Simulation summary

Within r2SCAN, an In atom (bonded to 5 O; 2.63 Å from the defect) at an O vacancy (charge +2; the missing O was bonded to 3 In and 1 Ga; nearest metals Ga at 2.3 Å, In at 2.6 Å, In at 2.6 Å, In at 2.6 Å and Zn at 2.7 Å) in In-Ga-Zn oxide (amorphous, 4:1:1 metal atomic ratio) (remark: not checked against measurements; a learned potential made the glass; without the cell's charged background, about 0.2 eV higher per unit of positive charge; with the core hole its sign may differ) is found to have an initial-state indium 1s core-electron binding energy minus its mean value in the film without defects of 0.38 eV and an initial-state chemical shift of the In 1s XPS binding energy from the same atom's defect-free value of 0.34 eV.

Within r2SCAN, an In atom (bonded to 4 O; to 5 O without the defect; 2.17 Å from the defect) at an O vacancy with one H 2.3 Å away (charge -1; as H on metal; the missing O was bonded to 4 In; the metals nearest to the vacant site are Ga at 1.6 Å, In at 2.2 Å, In at 2.3 Å, In at 2.6 Å and In at 3.7 Å) in In-Ga-O in the amorphous phase (In:Ga at. ratio 3:1) (remark: not checked against measurements; a learned potential made the glass; it may ionize in a larger cell; metals trap two of the electrons, and in HSE06 such forms are almost never as stable as charge +1; without the cell's charged background, about 0.2 eV higher per unit of positive charge; with the core hole its sign may differ) is found to have an initial-state indium 1s core-electron binding energy minus its mean value in the film without defects of -0.05 eV and an initial-state chemical shift of the In 1s XPS binding energy from the same atom's defect-free value of 0.22 eV.

Within r2SCAN, an In atom (bonded to 5 O; 3.56 Å from the defect) at interstitial H (charge +1; as a hydroxyl; nearest metals In at 2.6 Å, In at 2.6 Å, In at 3.0 Å, In at 3.4 Å and In at 3.4 Å) in In-Ga-O in the amorphous phase (In:Ga at. ratio 1:1) (remark: not checked against measurements; a learned potential made the glass; without the cell's charged background, about 0.2 eV higher per unit of positive charge; with the core hole its sign may differ) is found to have an initial-state indium 1s core-electron binding energy minus its mean value in the film without defects of -0.64 eV and an initial-state chemical shift of the In 1s XPS binding energy from the same atom's defect-free value of 0.03 eV.

Within r2SCAN, an In atom (bonded to 5 O; 3.41 Å from the defect) at interstitial H (charge -1; as H on metal; nearest metals Zn at 1.6 Å, Zn at 1.9 Å, In at 2.0 Å, Zn at 2.2 Å and In at 3.4 Å) in In-Ga-Zn oxide (amorphous, 5:1:6 metal atomic ratio) (remark: not checked against measurements; a learned potential made the glass; usually not the lowest form at this charge; without the cell's charged background, about 0.2 eV higher per unit of positive charge; with the core hole its sign may differ) is found to have an initial-state indium 1s core-electron binding energy minus its mean value in the film without defects of 0.17 eV and an initial-state chemical shift of the In 1s XPS binding energy from the same atom's defect-free value of 0.11 eV.

Within r2SCAN, an In atom (bonded to 6 O; 3.77 Å from the defect) at an O vacancy (charge +2; the missing O was bonded to 1 In, 1 Ga and 1 Zn; nearest metals Zn at 1.8 Å, Ga at 2.0 Å, In at 2.6 Å, In at 3.3 Å and In at 3.4 Å) in In-Ga-Zn oxide (amorphous, 3:1:2 metal atomic ratio) (remark: not checked against measurements; a learned potential made the glass; the structure isn't a minimum in HSE06; without the cell's charged background, about 0.2 eV higher per unit of positive charge; with the core hole its sign may differ) is found to have an initial-state indium 1s core-electron binding energy minus its mean value in the film without defects of 0.08 eV and an initial-state chemical shift of the In 1s XPS binding energy from the same atom's defect-free value of 0.31 eV.

Within r2SCAN, an In atom (with a share of the trapped electrons; neighbours O at 2.10, 2.10 and 2.34 Å; H at 2.39 Å; nearest metal In at 2.78 Å; 1.41 Å from the defect) at an O vacancy holding one H (charge -1; as H on metal; the missing O was bonded to 2 In and 1 Zn; nearest metals In at 1.4 Å, In at 2.0 Å, Zn at 3.1 Å, Zn at 3.2 Å and In at 3.7 Å) in amorphous In-Zn oxide (In:Zn = 2:1) (remark: not checked against measurements; a learned potential made the glass; metals trap two of the electrons, and in HSE06 such forms are almost never as stable as charge +1; includes a lasting rearrangement of the glass; without the cell's charged background, about 0.2 eV higher per unit of positive charge; with the core hole its sign may differ) is found to have an initial-state indium 1s core-electron binding energy minus its mean value in the film without defects of 0.65 eV and an initial-state chemical shift of the In 1s XPS binding energy from the same atom's defect-free value of 0.71 eV.

An In atom (bonded to 4 O; to 5 O without the defect; 2.19 Å from the defect) at an O vacancy (charge 0; the missing O was bonded to 2 In and 2 Ga; nearest metals Ga at 1.6 Å, In at 2.0 Å, In at 2.2 Å, Ga at 2.2 Å and Zn at 3.5 Å) in In-Ga-Zn oxide (amorphous, 2:3:1 metal atomic ratio) was studied in r2SCAN (remark: not checked against measurements; a learned potential made the glass; with the core hole its sign may differ), where its initial-state indium 1s core-electron binding energy minus its mean value in the film without defects equals 0.66 eV and its initial-state chemical shift of the In 1s XPS binding energy from the same atom's defect-free value equals 0.38 eV.

Within r2SCAN, an In atom (with a share of the trapped electrons; neighbours O at 2.15, 2.18, 2.19 and 2.32 Å; nearest metal In at 2.88 Å; 2.01 Å from the defect) at an O vacancy (charge 0; the missing O was bonded to 3 In; nearest metals In at 1.8 Å, In at 2.0 Å, In at 2.6 Å, In at 3.5 Å and In at 3.8 Å) in amorphous In2O3 (remark: not checked against measurements; a learned potential made the glass; the structure isn't a minimum in HSE06; with the core hole its sign may differ) is found to have an initial-state indium 1s core-electron binding energy minus its mean value in the film without defects of 0.43 eV and an initial-state chemical shift of the In 1s XPS binding energy from the same atom's defect-free value of 0.69 eV.

An In atom (bonded to 6 O; 3.90 Å from the defect) at an O vacancy (charge 0; the missing O was bonded to 1 In and 2 Ga; nearest metals Ga at 1.5 Å, Ga at 1.6 Å, In at 2.3 Å, Zn at 2.9 Å and Zn at 2.9 Å) in In-Ga-Zn oxide (amorphous, 1:2:1 metal atomic ratio) was studied in r2SCAN (remark: not checked against measurements; a learned potential made the glass; with the core hole its sign may differ), where its initial-state indium 1s core-electron binding energy minus its mean value in the film without defects equals 0.66 eV and its initial-state chemical shift of the In 1s XPS binding energy from the same atom's defect-free value equals -0.04 eV.

Within r2SCAN, an In atom (bonded to 5 O; to 6 O without the defect; 2.66 Å from the defect) at an O vacancy (charge 0; the missing O was bonded to 3 In and 1 Zn; nearest metals In at 1.8 Å, In at 2.0 Å, Zn at 2.5 Å, In at 2.7 Å and In at 3.5 Å) in In-Zn-O in the amorphous phase (In:Zn at. ratio 1:3) (remark: not checked against measurements; a learned potential made the glass; it may ionize in a larger cell; with the core hole its sign may differ) is found to have an initial-state indium 1s core-electron binding energy minus its mean value in the film without defects of 0.11 eV and an initial-state chemical shift of the In 1s XPS binding energy from the same atom's defect-free value of 0.12 eV.

An In atom (bonded to 4 O and 1 H; to 5 O without the defect; 1.92 Å from the defect) at an O vacancy holding two H (charge +2; as one H on metal and a hydroxyl; the missing O was bonded to 2 In and 2 Zn; nearest metals In at 1.9 Å, Zn at 2.1 Å, Zn at 2.2 Å, Ga at 3.1 Å and In at 3.2 Å) in In-Ga-Zn oxide (amorphous, 1:1:4 metal atomic ratio) was studied in r2SCAN (remark: not checked against measurements; a learned potential made the glass; without the cell's charged background, about 0.2 eV higher per unit of positive charge; with the core hole its sign may differ), where its initial-state indium 1s core-electron binding energy minus its mean value in the film without defects equals 0.30 eV and its initial-state chemical shift of the In 1s XPS binding energy from the same atom's defect-free value equals 0.61 eV.

An In atom (with a share of the trapped electrons; neighbours O at 2.03, 2.26 and 2.30 Å; nearest metal Ga at 2.66 Å; 1.45 Å from the defect) at an O vacancy (charge 0; the missing O was bonded to 2 In and 1 Ga; nearest metals In at 1.4 Å, Ga at 1.8 Å, In at 2.9 Å, In at 3.3 Å and Zn at 3.5 Å) in In-Ga-Zn oxide (amorphous, 3:1:1 metal atomic ratio) was studied in r2SCAN (remark: not checked against measurements; a learned potential made the glass; includes a lasting rearrangement of the glass; with the core hole its sign may differ), where its initial-state indium 1s core-electron binding energy minus its mean value in the film without defects equals 0.64 eV and its initial-state chemical shift of the In 1s XPS binding energy from the same atom's defect-free value equals 0.32 eV.

An In atom (bonded to 6 O; 2.88 Å from the defect) at an O vacancy (charge +2; the missing O was bonded to 2 In and 2 Ga; nearest metals Ga at 1.7 Å, Ga at 2.2 Å, In at 2.5 Å, In at 2.9 Å and Ga at 3.1 Å) in In-Ga-O in the amorphous phase (In:Ga at. ratio 1:5) was studied in r2SCAN (remark: not checked against measurements; a learned potential made the glass; includes a lasting rearrangement of the glass; without the cell's charged background, about 0.2 eV higher per unit of positive charge; with the core hole its sign may differ), where its initial-state indium 1s core-electron binding energy minus its mean value in the film without defects equals -0.04 eV and its initial-state chemical shift of the In 1s XPS binding energy from the same atom's defect-free value equals -0.30 eV.

An In atom (bonded to 6 O; 3.85 Å from the defect) at interstitial H (charge +1; as a hydroxyl; nearest metals Ga at 2.3 Å, In at 2.4 Å, Ga at 2.6 Å, In at 3.0 Å and In at 3.4 Å) in amorphous In-Ga oxide (In:Ga = 2:1) was studied in r2SCAN (remark: not checked against measurements; a learned potential made the glass; without the cell's charged background, about 0.2 eV higher per unit of positive charge; with the core hole its sign may differ), where its initial-state indium 1s core-electron binding energy minus its mean value in the film without defects equals -0.51 eV and its initial-state chemical shift of the In 1s XPS binding energy from the same atom's defect-free value equals -0.03 eV.

An In atom (neighbours O at 2.02, 2.11, 2.14 and 2.23 Å; nearest metal Ga at 2.95 Å; 2.4 Å from the defect) at an O vacancy (charge +2; the missing O was bonded to 2 In and 1 Ga; nearest metals Ga at 2.0 Å, In at 2.4 Å, In at 2.4 Å, Zn at 3.1 Å and Ga at 3.3 Å) in amorphous In-Ga-Zn oxide (In:Ga:Zn = 2:1:2) was studied in r2SCAN (remark: not checked against measurements; a learned potential made the glass; without the cell's charged background, about 0.2 eV higher per unit of positive charge; with the core hole its sign may differ), where its initial-state indium 1s core-electron binding energy minus its mean value in the film without defects equals 1.06 eV and its initial-state chemical shift of the In 1s XPS binding energy from the same atom's defect-free value equals 0.71 eV.

Within r2SCAN, an In atom (bonded to 5 O; to 6 O without the defect; 2.81 Å from the defect) at an O vacancy (charge +2; the missing O was bonded to 2 In and 2 Zn; nearest metals In at 2.4 Å, Zn at 2.5 Å, Zn at 2.7 Å, In at 2.8 Å and Zn at 2.9 Å) in In-Zn-O in the amorphous phase (In:Zn at. ratio 1:2) (remark: not checked against measurements; a learned potential made the glass; includes a lasting rearrangement of the glass; without the cell's charged background, about 0.2 eV higher per unit of positive charge; with the core hole its sign may differ) is found to have an initial-state indium 1s core-electron binding energy minus its mean value in the film without defects of -0.10 eV and an initial-state chemical shift of the In 1s XPS binding energy from the same atom's defect-free value of 0.03 eV.

An In atom (bonded to 5 O; 2.79 Å from the defect) at interstitial H (charge +1; as a hydroxyl; nearest metals Zn at 2.6 Å, In at 2.6 Å, In at 2.7 Å, In at 2.7 Å and In at 2.8 Å) in amorphous In-Ga-Zn oxide (In:Ga:Zn = 5:1:3) was studied in r2SCAN (remark: not checked against measurements; a learned potential made the glass; without the cell's charged background, about 0.2 eV higher per unit of positive charge; with the core hole its sign may differ), where its initial-state indium 1s core-electron binding energy minus its mean value in the film without defects equals 0.09 eV and its initial-state chemical shift of the In 1s XPS binding energy from the same atom's defect-free value equals 0.23 eV.

Within r2SCAN, an In atom (bonded to 7 O; to 6 O without the defect; 3.81 Å from the defect) at an O vacancy holding two H (charge 0; as two H on metals; the missing O was bonded to 1 Ga and 3 Zn; nearest metals Zn at 1.9 Å, Zn at 2.0 Å, Zn at 2.5 Å, Ga at 3.2 Å and Zn at 3.3 Å) in In-Ga-Zn oxide (amorphous, 2:1:3 metal atomic ratio) (remark: not checked against measurements; a learned potential made the glass; with the core hole its sign may differ) is found to have an initial-state indium 1s core-electron binding energy minus its mean value in the film without defects of 0.38 eV and an initial-state chemical shift of the In 1s XPS binding energy from the same atom's defect-free value of 0.19 eV.

An In atom (bonded to 6 O; 3.24 Å from the defect) at interstitial H (charge -1; as H on metal; nearest metals In at 1.9 Å, In at 1.9 Å, In at 3.2 Å, In at 3.2 Å and In at 3.5 Å) in In-Zn-O in the amorphous phase (In:Zn at. ratio 5:1) was studied in r2SCAN (remark: not checked against measurements; a learned potential made the glass; usually not the lowest form at this charge; includes a lasting rearrangement of the glass; without the cell's charged background, about 0.2 eV higher per unit of positive charge; with the core hole its sign may differ), where its initial-state indium 1s core-electron binding energy minus its mean value in the film without defects equals 0.22 eV and its initial-state chemical shift of the In 1s XPS binding energy from the same atom's defect-free value equals 0.01 eV.

An In atom (bonded to 5 O; 3.38 Å from the defect) at an O vacancy holding two H (charge 0; as two H on metals; the missing O was bonded to 4 Zn; nearest metals Zn at 1.9 Å, Zn at 1.9 Å, Zn at 2.3 Å, Zn at 2.4 Å and Zn at 3.1 Å) in In-Zn-O in the amorphous phase (In:Zn at. ratio 1:5) was studied in r2SCAN (remark: not checked against measurements; a learned potential made the glass; with the core hole its sign may differ), where its initial-state indium 1s core-electron binding energy minus its mean value in the film without defects equals 0.19 eV and its initial-state chemical shift of the In 1s XPS binding energy from the same atom's defect-free value equals 0.00 eV.

An In atom (bonded to 5 O; 3.69 Å from the defect) at an O vacancy holding two H (charge +2; as one H on metal and a hydroxyl; the missing O was bonded to 3 Ga; nearest metals Ga at 2.0 Å, Ga at 2.1 Å, Ga at 2.3 Å, Ga at 2.8 Å and Ga at 3.1 Å) in In-Ga-O in the amorphous phase (In:Ga at. ratio 1:2) was studied in r2SCAN (remark: not checked against measurements; a learned potential made the glass; without the cell's charged background, about 0.2 eV higher per unit of positive charge; with the core hole its sign may differ), where its initial-state indium 1s core-electron binding energy minus its mean value in the film without defects equals 0.05 eV and its initial-state chemical shift of the In 1s XPS binding energy from the same atom's defect-free value equals -0.08 eV.

An In atom (bonded to 5 O and 1 H; to 6 O without the defect; 2.16 Å from the defect) at an O vacancy holding one H (charge +1; as H on metal; the missing O was bonded to 2 In and 1 Ga; nearest metals Ga at 1.8 Å, In at 2.2 Å, In at 2.3 Å, In at 3.6 Å and Ga at 3.7 Å) in In-Ga-Zn oxide (amorphous, 3:2:1 metal atomic ratio) was studied in r2SCAN (remark: not checked against measurements; a learned potential made the glass; without the cell's charged background, about 0.2 eV higher per unit of positive charge; with the core hole its sign may differ), where its initial-state indium 1s core-electron binding energy minus its mean value in the film without defects equals 0.71 eV and its initial-state chemical shift of the In 1s XPS binding energy from the same atom's defect-free value equals 0.61 eV.

Within r2SCAN, an In atom (bonded to 6 O; 3.59 Å from the defect) at an O vacancy holding two H (charge 0; as two H on metals; the missing O was bonded to 2 In and 1 Ga; nearest metals In at 1.8 Å, In at 2.1 Å, Ga at 2.9 Å, In at 3.2 Å and In at 3.5 Å) in In-Ga-Zn oxide (amorphous, 10:1:1 metal atomic ratio) (remark: not checked against measurements; a learned potential made the glass; with the core hole its sign may differ) is found to have an initial-state indium 1s core-electron binding energy minus its mean value in the film without defects of 0.21 eV and an initial-state chemical shift of the In 1s XPS binding energy from the same atom's defect-free value of 0.04 eV.

An In atom (bonded to 6 O; to 5 O without the defect; 3.68 Å from the defect) at an O vacancy (charge +2; the missing O was bonded to 3 Ga; nearest metals Ga at 1.6 Å, Ga at 2.1 Å, Ga at 2.7 Å, Ga at 2.7 Å and In at 3.2 Å) in InGaZnO4 (amorphous, quench rate = 3 K/ps) was studied in r2SCAN (remark: not checked against measurements; a learned potential made the glass; includes a lasting rearrangement of the glass; without the cell's charged background, about 0.2 eV higher per unit of positive charge; with the core hole its sign may differ), where its initial-state indium 1s core-electron binding energy minus its mean value in the film without defects equals 0.04 eV and its initial-state chemical shift of the In 1s XPS binding energy from the same atom's defect-free value equals 0.03 eV.